Computed values

Pd₃S₂ (space group R32, No. 155) by linear response in r2SCAN -> electron-phonon coupling parameter λel-ph 0.30
NaZnGe (space group Imm2, No. 44) by linear response in r2SCAN -> electron-phonon coupling parameter λel-ph 0.99